Formula & Space group & Theory & Remark & Result \\
\hline
monoclinic AgCuPdSn & Pm & WC & doubtful: it includes the strain energy of another functional's geometry & E_form -0.19 eV atom⁻¹ \\
orthorhombic CrZn2Te3 & Imm2 & PBEsol & - & magnetization M 0.67 μB/atom \\